PET-OMAD-S (machine-learned potential) run on TlCuTiS3 (P2_1/m) finished: Voigt–Reuss–Hill shear modulus = 24.22 GPa, modulus of elasticity (Hill average) = 61.63 GPa, ν_VRH = 0.272, aggregate compressional wave velocity VP = 3.663 km s⁻¹, transverse sound velocity vt of the polycrystalline aggregate = 2.049 km s⁻¹, Debye temperature ΘD from the average sound velocity = 251.2 K
HSE06 run on SrGeF6 (Fm-3m) finished: calculated minimum direct band gap = 8.678 eV, Voigt–Reuss–Hill shear modulus = 20.80 GPa, modulus of elasticity (Hill average) = 55.16 GPa, C11 = 135.9 GPa, C12 = 11.18 GPa, C44 = 7.79 GPa
PBEsol run on α-Y2Si2O7, uniaxial ε_[001] = +1%, ε⊥ = 0 (remark: without LO-TO splitting) finished: highest phonon wavenumber at q = 0 (without LO–TO splitting) = 1011 cm^-1
HSE06 run on TaIr (Pm-3m) finished: density of states within about 0.2 eV of the Fermi energy = 0.994 states/eV per atom, average electron speed at the Fermi level = 5.921 10⁵ m/s
r2SCAN+rVV10 run on YHfNO2 (I2_12_12_1) finished: reciprocal of the direction-averaged inverse hole effective mass = 1.028 mₑ
HSE06+D3 run on C30H20 (P-1), 1 GPa (remark: doubtful) finished: reciprocal of the direction-averaged inverse hole effective mass = 6.667 mₑ
r2SCAN run on La2LuNiAl3Ge2 (Amm2), +1% axial strain in the [010] direction finished: density of states within about 0.2 eV of the Fermi energy = 0.459 states/eV per atom, strain energy = 0.181 meV atom⁻¹, applied uniaxial stress (σ > 0 for tension) = 0.438 GPa
MACE-MPA-0 (machine-learned potential) run on Ta3Ir4Ti (P4/mmm) finished: bulk elastic modulus = 270 GPa
r2SCAN run on In4NP2Sb (P3m1), P3m1 ordering, 20% unlike pairs finished: volume = 25.1 Å3/atom
r2SCAN run on NpSbSe (P4/nmm) finished: ΔHf = -1.38 eV atom⁻¹
r2SCAN run on InGa2Al3N6 (P3m1) finished: volume = 11.6 Å3/atom
PBEsol run on Sr3NiNb2O9 (P-3m1) (remark: doubtful) finished: reciprocal of the direction-averaged inverse hole effective mass = 1.137 mₑ
PET-OMat-S (machine-learned potential) run on NbPt7 (Fm-3m) (remark: without LO-TO splitting) finished: highest phonon wavenumber at q = 0 (without LO–TO splitting) = 181 cm^-1
PBEsol run on Sr4CdS5 (I4/mmm) finished: ΔHf = -1.82 eV atom⁻¹
HSE06 run on KGaC2O6 (R-3) (remark: doubtful: it includes the strain energy of another functional's geometry) finished: ΔHf = -1.72 eV atom⁻¹
PBEsol run on Mn2Al5Ga (Pbam) (remark: not the ground state) finished: density of states within about 0.4 eV of the Fermi energy = 0.564 states/eV per atom, Voigt–Reuss–Hill shear modulus = 63.04 GPa, modulus of elasticity (Hill average) = 158.2 GPa, max. atomic spin moment ms = 2.214 μB, ν_VRH = 0.255, aggregate compressional wave velocity VP = 6.391 km s⁻¹
r2SCAN run on Li3SbS4 (I4/mmm), 6 GPa finished: calculated Eg = 0.00 eV
MS0 run on Ga3O (P6_322) finished: ΔHf = -0.26 eV atom⁻¹
r2SCAN run on PuNi2Si2 (I4/mmm) finished: calculated Eg = 0.00 eV
PBEsol run on Sc4TiCd5 (P4/mmm) finished: density of states within about 0.2 eV of the Fermi energy = 1.099 states/eV per atom, spin polarization near the Fermi level = -2.65 %, max. atomic spin moment ms = 0.394 μB
r2SCAN50 run on PbCd2Se3 (C2/c) finished: calculated Eg = 2.56 eV
BEEF-vdW run on NiCo2Ir2ZnGa2 (P4mm) finished: net magnetization = 0.33 μB/atom
r2SCAN+rVV10 run on NbPtSe2Te2 (P-3m1) finished: volume = 24.4 Å3/atom
PBEsol run on SrPtGa6 (P4/mmm) finished: ΔHf = -0.52 eV atom⁻¹